Simulation summary

1. VNbO5 in Cm, -3.6% biaxial strain in the (001) plane, other dimensions held: HSE06+D3(BJ)-ATM calculated E_gap 3.24 eV